DFT results

Within r²SCAN on HSE06 geometries, the Sb-C pair (Sb_Si–C_i) in Si (silicon) (spin-1/2 center with charge +2, near-Cs symmetry) is found to have a net spin on all the C atoms of 0.47 electrons, a net spin on all the Sb atoms of 0.00 electrons and a net spin on all the Si atoms of 0.53 electrons. The reaction [C2H3O2]* + HfCl4 → Cl* + [C2H3O2]HfCl3 at a full inhibitor layer of acetic acid (bound by AcOH + OH* → C2H3O2* + H2O; 3.4 per nm²) on amorphous WO3 slab with a surface OH density of 4.1 per nm², modeling the native oxide on tungsten (A = 1.46 nm² per cell) was studied in rev-vdW-DF2//r²SCAN+rVV10 (remark: not checked against measurements; one patch of a glass that a learned potential made), where its reaction energy (from the separated reactants to the adsorbed products) equals -0.69 eV and its reaction energy (from the separated reactants to the separated products) equals -0.04 eV. A surface Ru atom (bonded to 6 Al and 4 Ru, and to F of the adsorbate; level with the adsorbate-free surface's top heavy atom; one of 2 alike) beside reacted MoF6 (split into F5Mo (on Al and Ru) and F (on Al and Ru)) on bare RuAl(110) (coverage 1.00 per nm²) was studied in RPBE ΔSCF on r²SCAN+rVV10 geometries (remark: its lab check passed, but had no case like this; other products may be lower), where its core-level Ru 3d5/2 binding-energy shift (relative to the substrate's own line) equals -0.15 eV. Interstitial W (W_i) diffusion in hexagonal TiB2 (titanium diboride) (P6/mmm, #191) was studied in HSE06 on r²SCAN geometries (remark: not checked against measurements; a hybrid on so coarse a k-mesh is unreliable in a metal), where its migration barrier (within the (001) plane) equals 1.77 eV. A Ga antisite on the N site in GaN (gallium(III) nitride) (charge +3, spin 1/2, about Cs symmetry, nucleus: Ga with 4 N at 1.92 to 1.96 Å, 4.63 Å from the atom with the most spin, mean of 2 alike) was studied in HSE06 (remark: this charge is never the stable one; the isotropic part lacks core polarization), where its principal ⁶⁹Ga hyperfine value (smallest in size) equals 17.8 MHz, its principal ⁶⁹Ga hyperfine value (middle in size) equals 18.3 MHz and its principal ⁶⁹Ga hyperfine value (largest in size) equals 30.0 MHz. Within ωB97M-V/SMD//B3LYP-D4, the aqueous oxidation of the Si-H bond of Si(SiH3)(CH3)(OH)-H (a cluster model of silicon with carbon) by peracetic acid (3 additional explicit water molecules, 1 M etchant, stepwise oxidation) (remark: this method missed its lab check; a lower path may exist) is found to have a gas-phase electronic part of the Gibbs energy barrier at 25 °C of 57.7 kJ/mol, a continuum solvation part of the Gibbs energy barrier at 25 °C of 2.9 kJ/mol, a zero-point part of the Gibbs energy barrier at 25 °C of 2.8 kJ/mol, a thermal enthalpy part of the Gibbs energy barrier at 25 °C of -2.8 kJ/mol and an entropic (-TΔS) part of the Gibbs energy barrier at 25 °C of 58.8 kJ/mol. an O vacancy near the interface of HfO2/SiO2 on Si(001) (2.1 Å into the amorphous SiO2 from interface 2, the first interface of SiO2 with HfO2, at a site bonded to 2 Si, Fermi level at the VBM of Si, against O2 molecules) was studied in HISS (remark: one site in one model; includes a wider rearrangement of the stack; not checked against measurements), where its formation energy (charge +2) equals 5.42 eV. Within r²SCAN+rVV10, 3-atom W nucleus on a substrate-free MoS2 monolayer with one S vacancy for every 16 top S sites (remark: this method missed its lab check; reactions weren't searched for, so a lower one may exist) is found to have an energy of a form that breaks surface bonds, relative to the lowest intact form of -2.67 eV. aqueous Si–Si hydrolysis of the silicon model cluster SiH2(OH)–Si(OH)3 (neat H₂O, associative path, 3 added explicit H₂O) was studied in ωB97M-V/C-PCM//B3LYP-D4 (remark: this method missed its lab check), where its Gibbs energy of the reactant complex relative to the separated reactants (25 °C) equals 2.4 kJ/mol, its Gibbs energy of the first transition state relative to the separated reactants (Si-O forms and H transfer, 25 °C) equals 98.3 kJ/mol, its Gibbs energy of the first intermediate relative to the separated reactants (adduct, 25 °C) equals 97.3 kJ/mol, its Gibbs energy of the second transition state relative to the separated reactants (Si-Si breaks, 25 °C) equals 115.9 kJ/mol, its Gibbs energy of the second intermediate relative to the separated reactants (with the bond broken and a new group on the center, 25 °C) equals 67.8 kJ/mol and its Gibbs energy of the third transition state relative to the separated reactants (3 H transfers, 25 °C) equals 85.1 kJ/mol. Within r²SCAN with spin–orbit coupling, LaRhGe3 (I4mm) (r2SCAN structure) is found to have a ballistic conductance per area (across the (001) plane) of 0.390 ×10¹⁵ S/m², a ballistic conductance per area (across the (100) plane) of 0.364 ×10¹⁵ S/m², a ballistic conductance per area (across the (110) plane) of 0.355 ×10¹⁵ S/m², a ballistic conductance per area (across the (101) plane) of 0.377 ×10¹⁵ S/m² and a ballistic conductance per area (across the (111) plane) of 0.364 ×10¹⁵ S/m². Within ωB97X-D3(BJ), the pre-reactive complex for gas-phase ligand exchange between Rh(CH2CHCH2)3 and Al(C2H5)3 to form Rh(CH2CHCH2)2(C2H5) and Al(CH2CHCH2)(C2H5)2 (singlet spin state) is found to have an entropy at 298 K and 1 bar relative to the separated reactants of -209.6 J/(mol K) and a total Hirshfeld charge on the first reactant's atoms of 0.31 e. the gas-phase dissociative ionization e⁻ + Se(OH)(OiPr) → Se(OH)⁺ + OiPr + 2 e⁻ was studied in r²SCAN-D4//ωB97X-D3(BJ) (remark: not checked against measurements), where its thermochemical threshold energy at 0 K equals 11.44 eV. the gas-phase reaction TaF4(OtBu) → TaF4 + OtBu was studied in a collision-limit estimate on PBE0-D3(BJ) (remark: not checked against measurements), where its log10 of an upper bound on the high-pressure rate constant in s⁻¹ (200 °C) equals -29.3, its log10 of an upper bound on the high-pressure rate constant in s⁻¹ (300 °C) equals -20.7 and its log10 of an upper bound on the high-pressure rate constant in s⁻¹ (400 °C) equals -14.7. the H-WSTe/MoSe2 heterobilayer with AbA CaC stacking (top layer Te-W-S from the bottom up) (site order bottom to top, uppercase = anion, coherently strained layers) was studied in r²SCAN+rVV10 (remark: not checked against measurements), where its theoretical band gap equals 0.54 eV. the elementary step SiHBr* → SiH* + Br* on the Si-terminated (210) surface of TiSi (cell with b < c < a) was studied in harmonic transition-state theory on r²SCAN+rVV10//rev-vdW-DF2 (remark: the same calculation in rev-vdW-DF2 missed its lab check on barriers), where its log10 of the forward rate constant in s⁻¹ (200 °C) equals 10.5, its log10 of the forward rate constant in s⁻¹ (300 °C) equals 11.0, its log10 of the forward rate constant in s⁻¹ (400 °C) equals 11.2 and its log10 of the backward rate constant in s⁻¹ (300 °C, per site at unit coverages) equals 11.0. The reaction SiCl3* + H* → SiCl2* + HCl(g) (elimination from an adsorbed fragment; the group's Cl leaves with the other site's H, and its Si atom bonds to that site) at neighbouring atoms of two dimers in one row (Ge-SiCl3 and Ge-H) on otherwise H-terminated Si(001)-(2×1) (A = 2.36 nm² per surface cell) was studied in HSE06-D3(BJ)//r²SCAN+rVV10 with a ωB97M-V cluster correction (remark: not checked against measurements), where its activation barrier equals 3.29 eV and its reverse barrier (from the adsorbed products) equals 1.47 eV. Within PBEsol, chromium-doped HfO2, monoclinic P21/c polymorph, 18.8% cation-site substitution, 4.69% of O sites vacant as compensation (cell and ions relaxed to zero stress, single Hf26Cr6O61 SQS cell) (remark: not checked against measurements) is found to have a theoretical band gap (counting any defect levels) of 0.78 eV. A substitutional Y impurity at the Zn site in ZnO (zinc(II) oxide) (q = +1) was studied in PBEsol, where its distance from Y to O (the 3 nearest O) equals 2.12 Å, its stretching force constant between Y and O (the 3 nearest O) equals 10.5 eV/Å², its distance from Y to O (the 4th nearest O) equals 2.14 Å and its stretching force constant between Y and O (the 4th nearest O) equals 9.0 eV/Å². Within rev-vdW-DF2 on r²SCAN+rVV10 geometries, the reaction Si-N + NH3 → Si-NH2 + H-N of one molecule with one Si-N bond in amorphous SiCN:H with a hydrogen content of 21 at.% (simulation cell Si46N32C26H28) (3 typical bonds, averaged) (remark: barely checked against measurements; the glass is a bond-switching model; this glass's gap and easiest reactions may be those of defects; probably about 0.2 eV too low, to judge by coupled cluster on molecules; many such bonds gave no path; at some sites the attacked bond doesn't fully break; at some sites the search may have missed a lower form; at some sites a higher saddle may lie on the way) is found to have a transition-state energy (relative to the free gas and the empty glass) of 2.64 eV. Within scalar-relativistic PBE0, an isolated pair of neutral Zn and Hg atoms (lowest electronic state found, head-on collision, by centre-of-mass energy) (remark: not checked against measurements) is found to have a distance of closest approach (at 1 eV) of 2.253 Å, a distance of closest approach (at 3 eV) of 1.990 Å, a distance of closest approach (at 10 eV) of 1.698 Å, a distance of closest approach (at 30 eV) of 1.436 Å, a distance of closest approach (at 100 eV) of 1.156 Å and a distance of closest approach (at 300 eV) of 0.908 Å. Within HSE06, nitrogen substituting for oxygen in amorphous indium gallium zinc oxide (In:Ga:Zn = 1:2:1) (at an O site originally bonded to Ga at 1.84 Å, Zn at 1.88 Å, Ga at 1.88 Å, Fermi level at the conduction band minimum, against ½N2 and ½O2) (remark: a learned potential made the glass; not checked against measurements, and a related check on crystals missed; one site in one model; may include the glass's own relaxation) is found to have a formation energy (charge +1) of 4.52 eV and a formation energy (charge -1) of 3.49 eV. Within rev-vdW-DF2, Ru(acac)2(CO)2 adsorbed on Ru(0001) precovered with 12.6 Si per nm² (1.59 nm² cell, acac: acetylacetonate) (remark: this method missed its lab check on clean surfaces; the surface itself rearranges; an adsorbed state may be short-lived; the layer has a lower arrangement that the search missed; the search may have missed a lower arrangement of the layer; it binds differently on the clean surface) is found to have a change in adsorption energy from the clean surface (positive if weaker) of 2.15 eV. Within RPBE//r²SCAN+rVV10, initially bare Cu(111), after adsorbing 4.6 F per nm² (0.66 nm² cell) (remark: r2SCAN+rVV10 missed its lab check on level shifts) is found to have a work function of 5.37 eV and a change in work function from the unmodified surface of 0.70 eV. A substitutional Ir impurity at the Sn site in rutile stannic oxide (P4_2/mnm, #136) was studied in DD-RSH-CAM (remark: spin-orbit coupling matters here, and is left out; less sure for a partly filled d or f shell; the host's gap may be too wide), where its transition level above valence band (+2/+1) equals 0.94 eV, its transition level below conduction band (+2/+1) equals 3.20 eV, its transition level above valence band (+1/0) equals 2.46 eV, its transition level below conduction band (+1/0) equals 1.68 eV, its transition level above valence band (0/-1) equals 3.79 eV and its transition level below conduction band (0/-1) equals 0.35 eV. Within r2SCAN, P substituting for Si at the Σ9 (221)[1-10] symmetric tilt grain boundary in fluorite CoSi2 (solute at its minimum-energy site, area per solute 1.27 nm²) is found to have a shortest P-Co distance from the solute of 2.16 Å, a shortest P-Si distance from the solute of 2.28 Å, a Bader charge of the P solute of -0.66 e and a Voronoi volume of the P solute of 14.0 Å³. A full inhibitor layer of (dimethylamino)trimethylsilane (bound by SiMe3(NMe2) + H* → SiC3H9* + C2H7N) on Ru(0001) surface covered by disordered RuO2 with 3.8 OH/nm² (Ru native-oxide model) (1.57 nm² periodic slab, molecular surface concentration 2.5 nm⁻²) was studied in rev-vdW-DF2//r²SCAN+rVV10 (remark: r2SCAN+rVV10 missed its lab check on layers' densities and losses; its electronic state is in doubt; one patch of a glass that a learned potential made), where its mean reaction energy per molecule equals -0.81 eV and its reaction energy of putting back the most weakly held molecule equals -0.47 eV. Within ωB97M-V//ωB97X-D3(BJ), the gas-phase dissociative electron attachment e⁻ + Fe(OH)(Me-amd) → Fe(Me-amd)⁻ + OH (Me-amd: N,N'-dimethylacetamidinato) (remark: not checked against measurements) is found to have a thermochemical threshold energy at 0 K of 4.32 eV. A substitutional Mg impurity at the B site in cubic boron arsenide (F-43m, #216) (q = -1) was studied in PBEsol, where its on-site force constant of Mg (in any direction) equals 13.5 eV/Å². Within optB88-vdW//rev-vdW-DF2, the reaction TaBr5* + AlH3* → AlH3Br* + TaBr4* on the Al-terminated Al3Ta(110) surface (remark: the same calculation in rev-vdW-DF2 missed its lab check) is found to have an activation barrier from the separately adsorbed reactants of 0.90 eV. Within r2SCAN, a free-standing 1.83 nm thick (111) film of W (Im-3m) (20 atomic layers) is found to have a density of states at the Fermi level of 0.383 states/(eV atom). Rh20Si80 in amorphous form (from a melt-quench simulation) was studied in PBEsol (remark: a learned potential made the glass), where its density of states at the Fermi level equals 0.29 states/(eV atom). Within transition-state theory on optB88-vdW//r²SCAN+rVV10, tris(acetylacetonato)ruthenium adsorbed on a full inhibitor layer of acetic acid (bound by AcOH + OH* → C2H3O2* + H2O; 3.4 per nm²) on amorphous SiO2 surface with an OH density of 4.1 nm⁻² (1.45 nm² surface unit cell, gas-phase pressure of 10 Pa) (remark: not checked against measurements; crowded by its periodic images; one patch of a glass that a learned potential made; the slab has a lower form; with estimated vibrations) is found to have a log10 of the equilibrium fractional coverage by the intact molecule, ignoring reactions (250 °C) of -0.2.